Computed values

| Compound | Space group | Functional | r²SCAN band gap including spin–orbit coupling [eV] |
|---|---|---|---|
| PdCsBr3 | #12 | r2SCAN with spin-orbit coupling | 1.42 |
| bismuth(III) bromide | #148 | r2SCAN with spin-orbit coupling | 2.21 |
| Bi3Mg3Y | #160 | r2SCAN with spin-orbit coupling | 0.00 |